DFT results

CuIn2Sb (Amm2) was studied in DFT-r2SCAN, where its average vF equals 7.341 10⁵ m/s. Within DFT-r2SCAN, Cu3Au-type Pt3Ti ([001] axis strained uniaxially by +0.5%) is found to have an average vF of 2.660 10⁵ m/s, an E_strain of 0.238 meV atom⁻¹ and a σ (uniaxial, tension positive) of 1.104 GPa. TiPo (P63/mmc) was studied in r²SCAN+SOC, where its average vF equals 1.320 10⁵ m/s. Within optB88-vdW, PdHf (P4/nmm) (under biaxial strain of +1.5% in the (110) plane) (remark: doubtful) is found to have an average vF of 2.428 10⁵ m/s. ZrPo (P63/mmc) (+0.5% uniaxial strain along [1-100]) was studied in DFT-r2SCAN (remark: doubtful), where its average vF equals 3.560 10⁵ m/s. Within DFT (LDA), AuNiAg2 (P4/mmm) (at 1.5 GPa) is found to have an average vF of 4.932 10⁵ m/s.